{"formula": "N2H4 adsorbed on Ru(10-15) precovered with 2.4 Me-amd per nm²", "case": "1.69 nm² cell, Me-amd: N,N'-dimethylacetamidinate", "xc": "RPBE//rev-vdW-DF2", "remark": "the same calculation in rev-vdW-DF2 missed its lab check on clean surfaces; the clean surface's cell may differ in width", "adsorption energy relative to that on the clean surface (positive = destabilized) [eV]": 0.91}